Computed values

Crystal, Space group, System, Functional, Remark, Result
TaN, Fm-3m, "cleavage on the (100) plane, with a stepped cut in a cell of 3.11 × 6.22 Å", r²SCAN+rVV10 on r²SCAN geometries, "not checked against measurements; in r2SCAN the structure is unstable, or nearly so, even before it's strained; may depend on the slab's thickness; r2SCAN probably overstates the clean faces' magnetism; the clean faces are a reconstruction, which may need heat to form; the slab has begun to turn into another phase", relaxed work of separation W_sep for the lowest-energy structure found with r2SCAN (both surfaces combined) 1.891 J m-2
Cu (copper), No. 225, "brittle cleavage along a (111) sheet of Al solutes occupying Cu lattice sites, 2.01 Al per nm² or 1 per 9 primitive cells of the plane, neutral cell, cut between atomic planes 2.06 Å apart", PBEsol on rescaled r²SCAN geometries, not checked against measurements, Griffith work of fracture after relaxation (both fracture surfaces together) 3.22 J m-2
Pb (elemental lead), No. 225, "decohesion between adjacent (111) planes, cut between atomic planes 2.88 Å apart", RPBE on rescaled r²SCAN geometries, not checked against measurements, work of cleavage into two relaxed (1×1) surfaces 0.365 J m-2; unrelaxed work of separation (both surfaces combined) 0.420 J m-2; maximum traction under rigid separation (estimated at the r2SCAN peak-traction opening) 3.21 GPa
Ir, Fm-3m, "cleavage through a sheet of Mn on Ir sites in the (111) plane, 3.91 Mn per nm² or 1 per 4 primitive cells of the plane, neutral cell, cut between atomic planes 2.22 Å apart", r²SCAN+rVV10 on r²SCAN geometries, not checked against measurements, Griffith work of fracture after relaxation (both fracture surfaces together) 5.79 J m-2
Rh, Fm-3m, "cleavage through a sheet of Ag on Rh sites in the (111) plane, 4.0 Ag per nm² or 1 per 4 primitive cells of the plane, neutral cell, cut between atomic planes 2.19 Å apart", r2SCAN meta-GGA, not checked against measurements; r2SCAN probably overstates the clean faces' magnetism, Griffith work of fracture after relaxation (both fracture surfaces together) 3.89 J m-2
ZrN, Fm-3m, "cleavage on the (111) plane, with a stepped cut in a cell of 6.49 × 6.49 Å at 60°", PBEsol on rescaled r²SCAN geometries, not checked against measurements; may be of another magnetic state, relaxed work of separation W_sep for the lowest-energy structure found with r2SCAN (both surfaces combined) 5.56 J m-2
AuSn, P63/mmc, "cleavage on the (10-10) plane, NiAs-type structure, cut between atomic planes 1.26 Å apart, with Sn outermost on both sides, reconstructed in a cell of 4.36 × 11.21 Å", r²SCAN+rVV10 on r²SCAN geometries, not checked against measurements, relaxed work of separation W_sep for the lowest-energy structure found with r2SCAN (both surfaces combined) 1.623 J m-2
InP (indium monophosphide), No. 216, "decohesion between adjacent (111) planes, cut between atomic planes 2.56 Å apart, with In outermost on one side and P on the other", PBEsol on rescaled r²SCAN geometries, not checked against measurements; may depend on the slab's thickness, work of cleavage into two relaxed (1×1) surfaces 2.55 J m-2; unrelaxed work of separation (both surfaces combined) 2.58 J m-2
ScN (scandium(III) nitride), No. 225, "decohesion between adjacent (211) planes, with a stepped cut in a cell of 6.36 × 7.79 Å", PBEsol on rescaled r²SCAN geometries, not checked against measurements; may depend on the slab's thickness, relaxed work of separation W_sep for the lowest-energy structure found with r2SCAN (both surfaces combined) 5.59 J m-2
ZnCu, No. 221, "decohesion between adjacent (111) planes, cut between atomic planes 0.84 Å apart, with Zn outermost on one side and Cu on the other", r²SCAN+rVV10 on r²SCAN geometries, not checked against measurements; may depend on the slab's thickness, work of cleavage into two relaxed (1×1) surfaces 3.80 J m-2